Simulation summary

Within SevenNet-0 (machine-learned potential), Na₂PO₈Br (P3) (remark: without LO-TO splitting) is found to have a top zone-centre optical mode of 985 cm⁻¹.